Computed values

## one H2O molecule on free-standing monolayer h-BN with a ten-atom hole (two fused rings) whose 8 rim atoms each carry one H, the relaxed defect's two sides differ, and one is called the upper, dissociated
r2SCAN+rVV10 results
remark: bonds of the sheet break open; the molecule pulls one of the sheet's atoms from its place; H2 comes free of the sheet; one such state, which may not be the lowest
Bader charge of the molecule's atoms together: -2.05 e
min. r(O_mol···B_sheet): 1.38 Å
min. r(O_mol···H_sheet): 0.97 Å
min. r(H_mol···B_sheet): 1.19 Å
shortest distance from the molecule's H to the sheet's H: 0.74 Å
net spin magnetisation: 0.00 μB

## gas-phase ion-pair formation e⁻ + HfF4(OMe2) → HfF4⁻ + Me2O⁺ + e⁻
B2GP-PLYP-D3(BJ)//ωB97X-D3(BJ) results
remark: not checked against measurements
thermochemical onset at 0 K: 10.40 eV

## reaction Co(EtCp)* + O* → Co(cyclo[C(CHCH3)CHCHCHCH])* + OH* on Co(0001)
r2SCAN+rVV10//rev-vdW-DF2 results
remark: the same calculation in rev-vdW-DF2 missed its lab check
E<sub>act</sub> vs. separately adsorbed reactants: 0.78 eV

## intact O<sub>2</sub> molecule in the interstitial space of amorphous In–Ga–Zn oxide (In/Ga/Zn = 4/1/1), at the edge of a void, where it stays an S = 1 O<sub>2</sub> molecule at net charge 0, one O with no metal neighbor and the other attached to In at 2.48 Å
DFT-r2SCAN results
remark: a learned potential made the glass; not checked against measurements, and a related check on crystals missed; one site in one model; includes a lasting rearrangement of the glass
effective U of the defect: 0.34 eV

## amorphous InGaZnO4 (cooled at 270 K/ps), O atom (bonded to 2 In and 1 Ga; 3.56 Å from the defect) at interstitial H (charge -1; as a hydroxyl; nearest metals Zn at 2.6 Å, In at 2.6 Å, In at 2.7 Å, Ga at 3.0 Å and In at 3.4 Å)
HSE06 on r2SCAN geometries results
remark: such values missed their lab check; a learned potential made the glass; metals trap two of the electrons, and in HSE06 such forms are almost never as stable as charge +1
C_Q(¹⁷O): 5.85 MHz

## amorphous Ga-Zn mixed oxide with a molar Ga-to-Zn ratio of 5:1, Ga atom (bonded to 4 O; 3.23 Å from the defect) at an O vacancy holding one H (charge -1; as H on metal; the missing O was bonded to 2 Ga and 1 Zn; nearest metals Ga at 1.2 Å, Ga at 1.8 Å, Zn at 2.5 Å, Ga at 3.3 Å and Ga at 3.3 Å)
HSE06 on r2SCAN geometries results
remark: such values missed their lab check; a learned potential made the glass; metals trap two of the electrons, and in HSE06 such forms are almost never as stable as charge +1; the sign means little, as η is near 1
⁷¹Ga quadrupolar coupling constant C_Q: 12.0 MHz

## clean Cu(111) surface, reaction HfCp2Cl2 → Hf(C5H5)2Cl* + Cl* (HfCp2Cl2 = dichlorobis(cyclopentadienyl)hafnium) at a full inhibitor layer of acetic acid (bound by AcOH → C2H3O2* + ½ H2; 6.7 per nm²), less one molecule per cell,, supercell area of 1.48 nm²
r2SCAN+rVV10 results
remark: the inhibitors move aside, over an unknown barrier
Hf–Cl distance of the forming or breaking bond in the activated complex: 3.64 Å
Cl–Cu distance of the forming or breaking bond in the activated complex: 2.42 Å

## 4H-SiC (space group P6₃mc) in which P replaces 2.08% of the Si atoms (1.0×10²¹ cm⁻³), neutral dopants periodically arranged on quasi-cubic sites (4 C neighbors, symmetry 3m), undoped lattice constants from r2SCAN, SOC omitted
DFT-r2SCAN results
remark: the same calculation in HSE06 missed its lab check; another form is close in energy, and other methods may prefer it
calculated dopant-induced band-gap change ΔE<sub>g</sub> between host-derived band edges: -0.011 eV

## interstitial H near the interface of amorphous Al2O3 on amorphous InGaZn4O7, 1.5 Å into the amorphous Al2O3 from interface 2, bonded to 1 O at charge +1, bonded to 2 Al at charge -1
HISS results
remark: one site in one model; its depth differs with its charge; the same calculation in HSE06 missed its lab check
disproportionation energy U_eff for 2 D^q → D^(q+1) + D^(q−1), q = 0: -3.99 eV

## gaseous SiMe(NCO), name: (isocyanato)(methyl)silicon
ωB97M-V//ωB97X-D3(BJ) results
weight of Si-centered 3p orbitals in the vertical-ionization hole orbital: 37 %
weight of Si-centered 3s orbitals in the vertical-ionization hole orbital: 26 %
weight of C-centered 2p orbitals in the vertical-ionization hole orbital: 16 %
weight of N-centered 2p orbitals in the vertical-ionization hole orbital: 8 %
weight of O-centered 2p orbitals in the vertical-ionization hole orbital: 4 %
RMS radius of the orbital vacated by vertical ionization: 1.9 Å

## AlMe2(OiPr) adsorbed on amorphous HfO2 with 6.7 OH per nm², molecularly adsorbed at 0.84 per nm²
HSE06-D3//r2SCAN+rVV10 results
remark: not checked against measurements; one small patch, and a learned potential made the glass; counts from the monomer, though the vapour can be largely dimers
energy of adsorption, negative when adsorption is favorable: -2.84 eV

## solid Co(C5Me5)2, molecular crystal, space group Cmce, 2 formula units per primitive cell
rev-vdW-DF2 results
remark: this method missed its lab check on differences between like compounds; the crystal has an imaginary mode
ΔZPVE (solid → vapor): -4.0 kJ mol⁻¹

## amorphous SiO<sub>2</sub> surface with an OH density of 4.1 nm⁻², (ethylcyclopentadienyl)(pyrrolyl)ruthenium adsorbed on a full inhibitor layer of acetic acid (bound by AcOH + OH* → C2H3O2* + H2O; 3.4 per nm²), 1.45 nm² slab cell, gas phase at 10 Pa
transition-state theory on HSE06-D3(BJ)//r2SCAN+rVV10 results
remark: not checked against measurements; one patch of a glass that a learned potential made; the slab has a lower form; with estimated vibrations
log10 of the fractional coverage of physisorbed or chemisorbed intact molecules in equilibrium with the gas at 250 °C, not counting reactions: -7.5

## B-Ta<sub>2</sub>O<sub>5</sub>, C at the O position, 8f Wyckoff site, 2 Ta neighbours, mean distance 1.92 Å
r2SCAN with HSE06 band edges results
remark: an unsure finite-size correction; the host's gap is unsure
(+6/+4) thermodynamic transition level above the valence band edge: 2.56 eV
(+6/+4) thermodynamic transition level below the conduction band edge: 2.19 eV

## amorphous In-Ga mixed oxide with a molar In-to-Ga ratio of 3:1, Ga atom (bonded to 5 O; 3.90 Å from the defect) at an O vacancy (charge +2; the missing O was bonded to 3 In; nearest metals In at 2.3 Å, In at 2.4 Å, In at 2.5 Å, In at 2.8 Å and Ga at 3.7 Å)
LAK on r2SCAN geometries results
remark: such values missed their lab check; a learned potential made the glass; the sign means little, as η is near 1
⁷¹Ga quadrupolar coupling constant C_Q: 28.0 MHz

## clean GaN(10-10) surface, C atom (in C2H5O; bonded to 2 H, O and C) of reacted EtOH (split into C2H5O (on Ga) and H (on N)), 1.01 nm⁻² coverage
r2SCAN on r2SCAN+rVV10 geometries results
remark: other products may be lower
Bader effective charge of carbon in the ground state: 0.58 e
QTAIM charge of C in the presence of the core hole, including the hole's charge: -0.54 e
Bader electron gain ΔN of the adsorbate in response to core ionization (overestimates the transferred charge): 0.18